{"compound": "bismuth indate", "space_group": "R3c", "system": "substitutional Tl impurity at the In site (Tl_In), 1 in 8", "method": "DSH", "calculated widest gap near the Fermi level [eV]": 4.436, "calculated gap between filled and empty levels [eV]": 4.436}
{"compound": "Hf4Nb2Al3C3", "space_group": "C2/c", "system": "In substituting for Al (site 2 of 2), 1 in 6", "method": "r²SCAN", "substitution energy [eV]": 0.09}
{"compound": "AgNCO", "space_group": "R3m", "system": "neutral vacancy on the N sublattice (V_N), 32-atom cell", "method": "PBEsol", "net spin moment of the cell [μB]": 0.985, "largest spin moment on one atom [μB]": 0.180}
{"compound": "Cu₇Al₃(110) surface", "space_group": "C2/m", "system": "14.3 Å film", "method": "HSE06", "remark": "doubtful: the cells may differ in a second way, such as a distortion that only some of them made, so their differences needn't come from the stated change", "work function [eV]": 4.54}
{"compound": "SrCoRuGe2", "space_group": "I-4m2", "system": "(100) surface, 6.2 Å film", "method": "r2SCAN+rVV10", "calculated band gap [eV]": 0.00}
{"compound": "Fe₂Pt₃Al(010) surface", "space_group": "Cmmm", "system": "11.7 Å film", "method": "PBEsol", "magnetic moment [μB/atom]": 1.09}
{"compound": "SnGe₂STe₂", "space_group": "Pm", "system": "neutral H interstitial (Hᵢ), 24-atom cell, from the pure elements", "method": "mBEEF", "remark": "doubtful: it includes the strain energy of another functional's geometry", "formation energy [eV]": 1.37}
{"compound": "ordered Zr₂.₅Ti₀.₅Pd₅", "space_group": "I4mm", "method": "PET-OMat-S (machine-learned potential)", "volume [Å³/atom]": 17.5}
{"compound": "disodium cyanamide(100) surface", "space_group": "C2/m", "system": "9.5 Å film", "method": "HSE06", "mean distance to the nearest neighbour [Å]": 1.698, "distance between the film's outermost nuclei [Å]": 8.693, "shortest distance between two atoms [Å]": 1.225}
{"compound": "6R-tantalum disulfide", "system": "substitutional Sn impurity at the Ta site (Sn_Ta) (site 2 of 2), 1 in 8", "method": "HSE06", "remark": "doubtful: it includes the strain energy of another functional's geometry", "substitution energy [eV]": 4.38}
{"compound": "ordered LaP₀.₈Sb₀.₂", "space_group": "C2/m", "system": "neutral vacancy on the La sublattice (V_La) (next to 6 P), 30-atom cell, from the pure elements", "method": "r2SCAN+SOC", "remark": "doubtful: it includes the strain energy of another functional's geometry", "formation energy [eV]": 7.42}
{"compound": "NaLa₂FeO₆", "space_group": "R3̄", "system": "substitutional Mn impurity at the Fe site (Mn_Fe), 1 in 4", "method": "vdW-DF-cx", "net spin moment of the cell [μB]": 11, "largest spin moment on one atom [μB]": 2.293}
{"compound": "YAgSnTe₃(001) surface", "space_group": "P2₁/m", "system": "9.4 Å film", "method": "HISS+SOC", "electron affinity [eV]": 4.01}
{"compound": "La2AsSb", "space_group": "P63/mmc", "system": "(11-20) surface, 6.6 Å film", "method": "PBEsol", "remark": "doubtful: the gap is so narrow that the bands may be crossed or inverted", "calculated band gap [eV]": 0.06}
{"compound": "wolframite-type scandium tantalate", "method": "GW (G0W0@HSE06)", "calculated widest gap near the Fermi level [eV]": 6.534, "calculated gap between filled and empty levels [eV]": 6.534}
{"compound": "titanium aluminide", "space_group": "I4₁/amd", "system": "neutral Ti-on-Al antisite (Ti_Al), 36-atom cell", "method": "r²SCAN", "mean outward shift of the defect site's first shell of neighbours [Å]": 0.006, "largest shift of a host atom [Å]": 0.022}
{"compound": "TiMnRh₂", "space_group": "P4/mmm", "method": "PBEsol", "density of states within about 0.4 eV of the Fermi level [states/eV per atom]": 0.511, "spin polarisation near the Fermi level [%]": 4.83, "largest spin moment on one atom [μB]": 3.833}
{"compound": "Nb2FePtSn2", "space_group": "I-42d", "method": "DD-r2SCANH", "calculated band gap [eV]": 0.91}
{"compound": "WAlSe4", "space_group": "C2/m", "method": "PBEsol", "bulk modulus [GPa]": 64}
{"compound": "Mg2Pt5Au", "space_group": "Pbam", "system": "neutral Pt vacancy (site 2 of 3), 32-atom cell", "method": "r²SCAN", "mean outward shift of the defect site's first shell of neighbours [Å]": -0.035, "largest shift of a host atom [Å]": 0.139}
{"compound": "WMo₈", "space_group": "I4/mmm", "method": "EAM (force field)", "remark": "without LO-TO splitting", "highest zone-center phonon [cm-1]": 256}
{"compound": "TiMo₈", "space_group": "I4/mmm", "method": "PBEsol", "remark": "without LO-TO splitting", "highest zone-center phonon [cm-1]": 284}
{"compound": "TiMoCN", "space_group": "P6₃mc", "method": "r²SCAN", "density of states within about 0.4 eV of the Fermi level [states/eV per atom]": 0.399, "spin polarisation near the Fermi level [%]": -7.52, "largest spin moment on one atom [μB]": 0.517}
{"compound": "hafnium digermanide", "space_group": "P3₂12", "system": "substitutional Ta impurity at the Hf site (Ta_Hf), 1 in 9", "method": "PET-OMAD-S (machine-learned potential)", "substitution energy [eV]": 0.62}